Simulation summary

the reaction hfac* + CH3OH* → Hhfac* + CH3O* on Ir(100), Hhfac: hexafluoroacetylacetone (enol), hfac: hexafluoroacetylacetonate / harmonic transition-state theory on rev-vdW-DF2 (remark: this method missed its lab check on barriers) / log10(k$_{f}$/s⁻¹) at 200 °C, per site at unit coverages 8.9 / log10(k$_{f}$/s⁻¹) at 300 °C, per site at unit coverages 9.3 / log10(k$_{f}$/s⁻¹) at 400 °C, per site at unit coverages 9.6 / log₁₀(k_−1/s⁻¹), reverse step, per site with θ = 1 for each reacting adsorbate, T = 300 °C 7.6
interstitial H near the interface of SiO2 on 4H-SiC(1-100), 5.6 Å into the amorphous SiO2 from interface 2, bonded to 1 O at charge +1, bonded to 1 O at charge -1 / TASK (remark: one site in one model; includes a wider rearrangement of the stack; its rebonding leaves an atom further out short of a bond; involves a charge that breaks a bond of the interface's own; the H stays a proton, with its electrons on the stack's own atoms; not converged with the cell's size; its depth differs with its charge; the same calculation in HSE06 missed its lab check) / E$_{t}$ − E$_{v}$ (+1/-1), 4H-SiC 0.55 eV
tetragonal ordered AlSb$_{0.5}$As$_{0.5}$ in P$\bar{4}$m2, No. 115, C$_\text{Al}$ defect, an ordered alloy / DD-RSH-CAM (remark: this method missed its lab check on levels) / zero-phonon energy for hole capture at a centre of charge 0 0.86 eV / Franck–Condon shift for hole capture at charge 0 0.16 eV / mean phonon energy ħω for hole capture at q = 0 31 meV / lower limit of the Huang-Rhys parameter for hole capture at q = 0 5.2 / classical barrier ΔE$_{b}$ for non-radiative hole capture in the 0 charge state 0.75 eV / peak photon energy emitted if hole capture by the 0 charge state is radiative 0.70 eV
low-cristobalite SiO$_{2}$(101) carrying 4.9 single (Q³) SiOH groups per 100 Å², reaction Zn-O-H* + LaCp3 → Zn-O-La(C5H5)2* + CpH (next cycle's ligand exchange; following O-H* + ZnMe2 → O-ZnMe* + CH4 and then O-ZnMe* + H2O → O-Zn(OH)* + CH4; the grafted Zn is bonded to one O and one OH of the surface), 1.63 nm² cell / HSE06-D3(BJ)//r²SCAN+rVV10 / computed thin-slab band gap including surface states before the reaction 6.74 eV / position of the slab's highest filled level on the vacuum scale prior to the reaction step -8.38 eV / vacuum-aligned lowest empty level of the slab before the surface reaction -1.64 eV
gas-phase ion-pair formation e⁻ + CrO2(OiPr)2 → CrO2(OiPr)⁻ + OiPr⁺ (rearranged) + e⁻ / r²SCAN-D4//ωB97X-D3(BJ) (remark: not checked against measurements; the double hybrid and the other functionals disagree) / thermochemical threshold E$_{th}$(0 K) 6.98 eV
the reaction Ru(C6H6)(chd)* → Ru(cyclo[CCHCHCHCHCH])(chd)* + H* on Ru(10-15) precovered with 5.9 NH per nm², 1.69 nm² cell, chd: 1,3-cyclohexadiene / optB88-vdW//rev-vdW-DF2 (remark: the same calculation in rev-vdW-DF2 missed its lab check on clean surfaces' barriers; the layer rearranges into a higher form than its reference, and a lower one may exist; the search may have missed a lower arrangement of the layer) / intrinsic activation energy of the surface step, from the adsorbed reactant 0.66 eV / transition-state energy referenced to the vapor-phase reactant -1.45 eV / ΔE$_{TS}$ relative to the clean surface (gas-phase reference for both) 2.06 eV
cubic ordered Mg$_{0.25}$Zn$_{0.75}$Se in P$\bar{4}$3m, No. 215, Al$_\text{Mg}$ defect, an ordered alloy / HSE06 (remark: this method missed its lab check) / upper limit of the stable charge-state range 1 e / lowest stable charge state 0.00 e
B3 AlSb, Fe$_\text{Al}$ defect, charge -1, 4 unpaired electrons, no free-carrier scattering, 1e20 defects/cm³ / r²SCAN + T-matrix and Boltzmann transport (remark: this method missed its lab check on dopants that give free carriers; the defect's scattering is probably a little low; leaves out scattering by the defect's spin or reorientation) / k$_{L}$ (T = 300 K, boundary scattering length 20 nm) 4.84 W/mK / k$_{L}$ (T = 300 K, boundary scattering length 100 nm) 10.8 W/mK / k$_{L}$ (T = 300 K, boundary scattering length 1000 nm) 21.5 W/mK
diamond-cubic Ge in Fd$\bar{3}$m, No. 227, Hg$_\text{Ge}$ defect, at the measured lattice, charge 0, spin 1, about C3v symmetry, nucleus: Hg with 4 Ge at 2.50 to 2.57 Å, part of the defect and with the most spin / PBEsol on HSE06 geometries (remark: the ground state is unsure; probably depends on the cell's size; sensitive to the k-mesh; rough, as it's sensitive to the k-mesh; the isotropic part lacks core polarization) / isotropic ¹⁹⁹Hg hyperfine coupling a -88.0 MHz / anisotropic ¹⁹⁹Hg hyperfine constant b (A∥ = a + 2b) -38.1 MHz
hydroxylated α-Al2O3(0001), with 15.3 bridging OH per nm², band of the O-H stretch of weakly hydrogen-bonded OH bonded to two Al (the 3rd highest in wavenumber of 3 such; one mode per cell) at the reacting site after the step Ru(dmbd)(CO)3 → Ru(dmbd)(CO)2* + CO (dmbd = 2,3-dimethylbutadiene), 1.4 nm² cell / PBEsol (remark: the product may have lower forms) / average length of the stretching bonds 0.979 angstrom
InGaZnO$_{4}$ (amorphous, surface OH: 6.9 nm⁻²), band of the rock of CH3 bonded to Al (2 modes per cell) at the reacting site before the step O-AlMe(OiPr)* + H2O → O-Al(OH)(OiPr)* + CH4 (earlier: AlMe2(OiPr) monomer binds at O-H and loses Me as CH4), 1.2 nm² cell / PBEsol (remark: not checked against measurements; one small patch, and a learned potential made the glass) / IR band intensity per simulation cell (electric field along the surface normal) 2.9 km/mol
CHCHCHCHCH adsorbed on CoSi$_{2}$(110) exposing both Co and Si atoms / rev-vdW-DF2 / net Bader charge of the adsorbate -1.68 e / adsorption-induced work function change at a coverage of one adsorbate per 1.21 nm² -0.36 eV / wavenumber of the stiffest harmonic adsorbate mode 3051 cm⁻¹
[MoO(C$_{2}$O$_{4}$)(OH)(H$_{2}$O)$_{2}$] in aqueous solution, octahedral, doublet, ligand bound by 2 carboxyl O; ligand, in any protonation state: oxalate / B3LYP-D4/C-PCM with 12 explicit outer waters / mean Mo–O_carboxyl distance 2.072 angstrom / mean Mo=O distance 1.680 angstrom / mean Mo–O(hydroxo) distance 1.914 angstrom / Mo–water bond distance (avg.) 2.202 angstrom / number of hydrogen bonds donated to outer-sphere water molecules 5 / number of solute–outer water hydrogen bonds with the solute as acceptor 3
clean (10$\bar{1}$0) surface of wurtzite ZnO, O atom (bonded to Mo, and to Zn of the surface) of intact adsorbed MoO2Cl2, coverage 0.75 per nm² / r²SCAN ΔSCF on r²SCAN+rVV10 geometries (remark: not checked against measurements; partly dissociated, with a bond stretched by over 18%; at best metastable, as a reacted form is lower) / initial-state term of ΔE$_{B}$(O 1s) relative to O attached to Mo in MoO$_{2}$Cl$_{2}$ gas -0.49 eV
gaseous La(NMe2)2(OH), name: bis(dimethylamido)(hydroxo)lanthanum / ωB97M-V without VV10//ωB97X-D3(BJ) / μ 0.25 D
bare Rh(111) surface, band of the bend of CH bonded to two C and Rh (mixed with the C-C stretch of CH bonded to two C and Rh; the highest in wavenumber of 6 such; 2 modes per cell) at the reacting site after the step RuCp2 → Ru(C5H5)* + C5H5*, 1.0 nm² cell / r²SCAN+rVV10 (remark: such values missed their lab check in r2SCAN+rVV10; the product may have lower forms) / intensity-weighted ⟨ν̃_harm⟩ 1373 cm⁻¹ / harmonic freq. (deuterated, H → D) 1252 cm⁻¹
gaseous CrO2(OH)(OiPr)⁻, doublet, anion of: hydroxo(isopropoxo)dioxochromium / ωB97X-D3(BJ) / Hirshfeld spin population on the hydroxo ligand 0.03 / integrated Hirshfeld spin density on the isopropoxy group 0.04
P solute at the fcc Cu Σ7 (321)[$\bar{1}$11] STGB, substituting for Cu, 1.05 solute atoms per nm² / LAK + Landauer transport (remark: the same calculation in r2SCAN missed its lab check on pure metals' clean boundaries; may not be converged) / impurity-induced excess boundary resistance (resistance × area) 0.086 fΩ m² / specific resistance 0.248 fΩ m² / mean electron reflectance 22.0 % / area-normalised Landauer conductance, G/A 0.8899 ×10¹⁵ S/m²
the reaction MoH2Cp2* → MoHCp2* + H* on Si-terminated tetragonal MoSi2(112) precovered with 3.6 N(CH3)2 per nm², 1.65 nm² cell / rev-vdW-DF2 (remark: this method missed its lab check on clean surfaces' barriers; any barrier to entering the layer is left out) / transition-state energy referenced to the vapor-phase reactant 0.25 eV
orthorhombic Lu1 Si1 in Cmcm, No. 63, randomly distributed substitutional Si on Lu sites, 6.2 per 100 lattice sites, or 12% of the Lu sites, atoms at rest, averaged over directions / PBEsol + Kubo-Greenwood (remark: many defects may have changed form on relaxing) / residual electrical resistivity 117 μΩ-cm / ratio of residual resistivity ρ$_{0}$ to defect content 19 μΩ cm per % of sites
cubic Ni1 Si2 in Fm$\bar{3}$m, No. 225, (100) cleavage, fluorite-type structure, with a stepped cut in a cell of 5.38 × 5.38 Å / r²SCAN+rVV10 on r²SCAN geometries (remark: not checked against measurements) / relaxed cleavage energy (sum over both faces, most stable structure found in r2SCAN) 3.47 J/m2
hafnon (HfSiO$_{4}$), Mn$_\text{Hf}$ defect, net spin 5 μB at charge +2 and 4 μB at charge +1 / HISS (remark: the spin is unsure; such values missed their lab check) / E$_{em}$^vert (e⁻ capture, initial q = +2) 5.56 eV / vertical photoionization energy for hole emission from charge state +2 2.65 eV
β-Si$_{3}$N$_{4}$(0001) with NH$_{2}$ and NH coverages of 6.0 and 6.0 nm⁻², gain peak (mostly the symmetric N-H stretch of hydrogen-bonded NH2 bonded to Si) in the infrared difference spectrum (after less before, reacting groups only, field normal to the surface, 20 cm-1 line width) of the step Ru(chd)(CO)3 → Ru(chd)(CO)2* + CO (chd = 1,3-cyclohexadiene), 1.5 nm² cell / r²SCAN+rVV10 (remark: such values missed their lab check in r2SCAN+rVV10; the product may have lower forms) / band position (harmonic approximation) 3537 cm⁻¹
aqueous-phase conversion of [LaF$_{4}$(H$_{2}$O)$_{3}$]⁻ to [LaF$_{4}$(OH)(H$_{2}$O)$_{2}$]²⁻ with release of H⁺ / r²SCAN-D4/SMD//B3LYP-D4 with 12 explicit outer waters (remark: the same calculation in ωB97M-V/SMD missed its lab check; the method's mean absolute error on like measurements is 2.6 log units) / acidity constant pK_a at 25 °C 14.2